First-principles data

rev-vdW-DF2 predicts that atomic O coadsorbed with acetylacetonate on Ru(0001) (acac preadsorbed at 2.5 per nm²) (1.59 nm² cell, acac: acetylacetonate) (remark: this method missed its lab check on clean surfaces) has a formation energy (against H2O(g) and H2(g)) of -0.57 eV.